r²SCAN+rVV10 predicts that a free-standing (001) film of 6 cation layers cut from polar orthorhombic (Pca21) HfO2 (polar axis c, with 1 × (O replaced by NH) on each face per 26 Å² cell, faces named by its polarization as cut) (remark: not checked against measurements; the film left that phase as it relaxed, and what it became depends on the search) has a spacing between cation layers 1 and 2 (counted from the polarization's positive face) of 2.618 Å, a spacing between cation layers 2 and 3 (counted from the polarization's positive face) of 2.635 Å, a spacing between cation layers 3 and 4 (counted from the polarization's positive face) of 2.630 Å, a spacing between cation layers 4 and 5 (counted from the polarization's positive face) of 2.635 Å and a spacing between cation layers 5 and 6 (counted from the polarization's positive face) of 2.618 Å.
r²SCAN+rVV10 gives a surface Cu atom (bonded to 9 Cu, and to O of the adsorbate; level with the adsorbate-free surface's top heavy atom; one of 2 alike) beside intact adsorbed W(CO)6 on bare Cu(111) surface (at a coverage of 1.14/nm²) (remark: at best metastable, as a reacted form is lower) a shortest bond length Cu-Cu of 2.48 Å, a longest bond length Cu-Cu of 2.56 Å and a bond length Cu-O (to the adsorbate) of 2.38 Å.
RPBE ΔSCF on r²SCAN+rVV10 geometries gives a C atom (in C5H7CuO2; bonded to O and 2 C; one of 2 alike) of the adsorbed product of the step Cu(acac)2 → Cu(acac)* + acac* on bare Ru(0001) (coverage 0.99 per nm²) (remark: its lab check passed, but had no case like this; the product may have lower forms) a core-level C 1s binding energy (from the Fermi level, calibrated to one measured line) of 285.61 eV.
ωB97M-V//ωB97X-D3(BJ) gives the gas-phase dissociation GaH2(NHtBu)⁻ → GaH2 + NHtBu⁻ (remark: not checked against measurements; the ion is at best metastable) a dissociation energy at 0 K of 2.87 eV.
r²SCAN+rVV10 on rev-vdW-DF2 geometries predicts that an ordered monolayer of the alkene C14H12 (Si-H* + R-CH=CH2 → Si-CH2CH2R*, R = biphenyl-4-yl) on H–Si(111) (one H on each surface Si) (surface density 5.21 molecules per nm², 2 in each cell) (remark: this kind of calculation missed its lab check; such changes were mostly too negative) has a change in work function on coating (the step in the vacuum level, with no band bending) of -0.67 eV.
r²SCAN+rVV10 predicts that a shorted capacitor of wurtzite Al0.67Sc0.33N (0001) between Mo(110) electrodes (6 cation planes thick, ordered alloy with zigzag chains of the rarer cation, bcc Mo strained to fit the film, abrupt single-domain model) (remark: not checked against measurements; the film is so thin that its interfaces distort its middle) has an out-of-plane electric field in the film (negative if it opposes the polarization) of 4.1 MV/cm.
B3LYP-D4/C-PCM predicts that the eighth transition state in the aqueous cleavage of the Si-N bond of Si(NHSiH3)F2-NHSiH3 (a cluster model of silicon nitride) by water (helped by H3PO4) (3 further explicit waters, etchant at 1 mol/L, associative path; at this point: Si-N breaks) has a Si-N distance (bond to the leaving group) of 2.494 Å and a magnitude of the imaginary frequency of 125 cm-1.
r²SCAN+rVV10 predicts that a parallel bilayer of InSe in AbbA AbbA stacking (under +2% biaxial strain, stacking listed bottom to top, anions in uppercase) (remark: not checked against measurements) has an energy relative to AbbA BccB stacking of 95.75 meV per unit cell and an interlayer spacing between the facing atomic planes of 3.902 Å.